Simulation summary

Ge₅C [P3m1] / DFT (LDA) / density of states within about 0.2 eV of the Fermi energy 0.091 states/eV per atom
(1 0 1) LaMn₂Si₂ surface [I4/mmm], 7.5 Å thick layer / DFT-PBE / density of states within about 0.2 eV of the Fermi energy 0.833 states/eV per atom / electron spin polarization in an energy window around E_F -4.58 % / largest single-site spin moment (m_max) 2.728 Bohr magnetons
(0 1 0) NiCu₂ surface [Immm], 14.1 Å thick layer / vdW-DF-cx / density of states within about 0.2 eV of the Fermi energy 0.750 states/eV per atom
(1 1 0) LaAu₂Sn surface [Fm3̄m], 7.7 Å thick layer / DFT-PBE / density of states within about 0.2 eV of the Fermi energy 0.523 states/eV per atom
CaAlSi, (11-20) film, approximately 10 Å thick, indexed in the ordered unit cell, with Sr on the outermost Ca sites / DFT-PBEsol / density of states within about 0.2 eV of the Fermi energy 0.437 states/eV per atom
(1 0 0) orthorhombic Ag₃Sn surface, 4.9 Å thick layer / r2SCAN+rVV10 / density of states within about 0.2 eV of the Fermi energy 0.521 states/eV per atom
Ni2SiGe [Pmc21], (010) surface, 17.0 Å film / DFT-PBEsol / density of states within about 0.2 eV of the Fermi energy 0.424 states/eV per atom
(0 0 1) HfTi₄N₅ surface [Immm], 7.6 Å thick layer / r2SCAN+rVV10 / density of states within about 0.2 eV of the Fermi energy 0.494 states/eV per atom
CoCuAl, (100) film, thickness ~7 Å, Ti replacing the outermost Al atoms / vdW-DF / density of states within about 0.2 eV of the Fermi energy 0.793 states/eV per atom / electron spin polarization in an energy window around E_F -27.89 % / largest single-site spin moment (m_max) 1.207 Bohr magnetons
Ti₃Sn [Pm3̄m] / DFT-PBE / density of states within about 0.2 eV of the Fermi energy 1.419 states/eV per atom / average band velocity magnitude at E_F 1.840 10⁵ m/s
Lu [P63/mmc] / DFT-PBEsol / density of states within about 0.2 eV of the Fermi energy 1.736 states/eV per atom / average band velocity magnitude at E_F 2.954 10⁵ m/s
Ti₂CTe₂ [I4/mmm], sheet, number of layers: 2 / DFT (LDA) / density of states within about 0.2 eV of the Fermi energy 1.035 states/eV per atom
Li2Sn5 [P4/mbm], (100) surface, 15.2 Å film / WC / density of states within about 0.2 eV of the Fermi energy 0.345 states/eV per atom
NbMoN₂ [P6̄m2] / DFT-r2SCAN / density of states within about 0.2 eV of the Fermi energy 0.437 states/eV per atom
NiFe, (001) film, thickness ≈ 9 Å, indexed as {10-10} in the underlying hexagonal cell, Mn substituted for the outermost Fe / DFT-PBEsol / density of states within about 0.2 eV of the Fermi energy 1.001 states/eV per atom / electron spin polarization in an energy window around E_F -39.80 % / largest single-site spin moment (m_max) 3.291 Bohr magnetons
(1 0 0) Pt₂GeSi surface [Pmn2₁], 5.5 Å thick layer / DFT-PBE / density of states within about 0.2 eV of the Fermi energy 0.453 states/eV per atom
Ti₂NbN₃ [P3̄m1] / DFT (LDA) / density of states within about 0.2 eV of the Fermi energy 0.428 states/eV per atom
TiNb [I4₁/amd] / DFT-PBE / density of states within about 0.2 eV of the Fermi energy 1.645 states/eV per atom
WVO₄ [Cmmm] / DFT-PBE / density of states within about 0.2 eV of the Fermi energy 0.559 states/eV per atom
(112̄0) delta-tungsten mononitride surface, 11.4 Å thick layer / DFT-PBEsol / density of states within about 0.2 eV of the Fermi energy 0.508 states/eV per atom
TlGaSeTe [P3̄m1] / PBE+D3 / density of states within about 0.2 eV of the Fermi energy 0.136 states/eV per atom
(1 1 0) C1b MnPtSb surface, 4.4 Å thick layer / DFT-PBE / density of states within about 0.2 eV of the Fermi energy 0.728 states/eV per atom / electron spin polarization in an energy window around E_F 46.41 % / largest single-site spin moment (m_max) 3.985 Bohr magnetons
(1 0 0) ZrCuSiP surface [P4/nmm], 5.3 Å thick layer / DFT-r2SCAN / density of states within about 0.2 eV of the Fermi energy 0.667 states/eV per atom
CoNi2Si6 [Immm], (100) surface, 7.6 Å film / r2SCAN+rVV10 / density of states within about 0.2 eV of the Fermi energy 0.255 states/eV per atom